Calculated properties

## baddeleyite-type hafnium(IV) oxide, Ir in an interstitial position, net spin moment: 2 μB for charge +5, 1 μB for charge +4
DD-r2SCAN results
remark: an unsure charge correction; such values missed their lab check
vertical luminescence energy for conduction-band electron capture, initial defect charge +5: 5.21 eV